Simulation summary

pre-reactive complex for the protonolysis reaction Pt(CH3)(OH)(CO)2 + H2O → Pt(OH)2(CO)2 + CH4 in the gas phase, spin multiplicity 1; r²SCAN-D4//ωB97X-D3(BJ) (remark: not checked against measurements); enthalpy relative to the separated reactants at 298 K: -31.2 kJ/mol
entrance-channel complex of the protolysis VCl4(g) + CH3CH(CH3)OH(g) → V(CH3CH(CH3)O)Cl3(g) + HCl(g), multiplicity = 2; PW6B95-D3(BJ)//ωB97X-D3(BJ) (remark: not checked against measurements); enthalpy relative to the separated reactants at 298 K: -52.3 kJ/mol
the reactant complex of the gas-phase ligand exchange WH2Br3 + BH3 → WH3Br2 + BH2Br, doublet; PBE0-D3(BJ)//ωB97X-D3(BJ) (remark: not checked against measurements; strong spin-orbit coupling is left out); enthalpy relative to the separated reactants at 298 K: -137.0 kJ/mol
product complex (PC) for the ligand exchange TiBr4(g) + Ga(CH3)3(g) → Ti(CH3)Br3(g) + Ga(CH3)2Br(g), spin multiplicity 1; ωB97M-V//ωB97X-D3(BJ) (remark: not checked against measurements); enthalpy relative to the separated reactants at 298 K: -56.5 kJ/mol
complex of Hf(SiCl3)F3 with HF resulting from gas-phase silyl group transfer between HfF4 and SiHCl3, spin multiplicity 1; ωB97M-V//ωB97X-D3(BJ) (remark: not checked against measurements); enthalpy relative to the separated reactants at 298 K: 151.9 kJ/mol
reactant complex of the gas-phase oxidative addition Ru(acac)2(CO) + N2H4 → Ru(acac)2(NH2)2(CO), singlet; acac: acetylacetonate; PBE0-D3(BJ)//ωB97X-D3(BJ) (remark: not checked against measurements); enthalpy relative to the separated reactants at 298 K: -132.5 kJ/mol
reactant complex of the gas-phase protolysis Ir(Me-amd)(CO)2 + CH3OH → Ir(CH3O)(CO)2 + HMe-amd, singlet; HMe-amd: N,N'-dimethylacetamidine, Me-amd: N,N'-dimethylacetamidinate; ωB97M-V//ωB97X-D3(BJ) (remark: not checked against measurements); enthalpy relative to the separated reactants at 298 K: -26.8 kJ/mol
pre-reactive complex for the protonolysis reaction Si(OCH3)2(OH)2 + H2O → Si(OCH3)(OH)3 + CH3OH in the gas phase, spin multiplicity 1; PW6B95-D3(BJ)//ωB97X-D3(BJ) (remark: not checked against measurements); enthalpy relative to the separated reactants at 298 K: -28.2 kJ/mol
product complex of the gas-phase ligand exchange Ni(tmeda)Cl2 + Al(CH3)3 → Ni(tmeda)(CH3)Cl + Al(CH3)2Cl, triplet; tmeda: tetramethylethylenediamine; PBE0-D3(BJ)//ωB97X-D3(BJ) (ωB97X-V for some structures) (remark: not checked against measurements); enthalpy relative to the separated reactants at 298 K: -99.1 kJ/mol
prereactive complex in the gas-phase abstraction reaction of O atoms with Nb(CH3O)5 forming Nb(CH3O)4(HCHO) and OH, triplet electronic state; r²SCAN-D4//ωB97X-D3(BJ) (remark: not checked against measurements); enthalpy relative to the separated reactants at 298 K: -112.9 kJ/mol
the product complex of the gas-phase protolysis Ru(CH3)Cp(CO)2 + N2H4 → Ru(NH2NH)(CH3)(CO)2 + CpH, singlet; r²SCAN-D4//ωB97X-D3(BJ) (remark: not checked against measurements); enthalpy relative to the separated reactants at 298 K: 44.7 kJ/mol
product complex of the gas-phase ligand exchange Ru(acac)2(CO)2 + AlH3 → RuH(acac)(CO)2 + AlH2(acac), singlet; acac: acetylacetonate; r²SCAN-D4//ωB97X-D3(BJ) (remark: not checked against measurements); enthalpy relative to the separated reactants at 298 K: -307.5 kJ/mol
reactant complex of the gas-phase protolysis NiCp2 + CH3SH → Ni(CH3S)Cp + CpH, triplet electronic state; ωB97M-V//ωB97X-D3(BJ) (remark: not checked against measurements); enthalpy relative to the separated reactants at 298 K: -9.6 kJ/mol
intermediate of the vapour-phase ligand exchange ZrCl4 + Al(N(CH3)2)3 -> Zr(N(CH3)2)Cl3 + Al(N(CH3)2)2Cl, S = 0, new bonds formed and old bonds not yet broken; ωB97M-V//ωB97X-D3(BJ) (remark: not checked against measurements); enthalpy relative to the separated reactants at 298 K: -195.8 kJ/mol
the reactant complex of the gas-phase oxidative addition Cu(acac) + Si2H6 → Cu(SiH3)2(acac), singlet; acac: acetylacetonate; PW6B95-D3(BJ)//ωB97X-D3(BJ) (remark: not checked against measurements); enthalpy relative to the separated reactants at 298 K: -87.8 kJ/mol
reactant complex of the gas-phase abstraction Rh(EtCp)(chd) + H → Rh(cyclo[CH2CHCHCHCHCH])(EtCp) + H2, doublet; chd: 1,3-cyclohexadiene; r²SCAN-D4//ωB97X-D3(BJ) (remark: not checked against measurements); enthalpy relative to the separated reactants at 298 K: -121.1 kJ/mol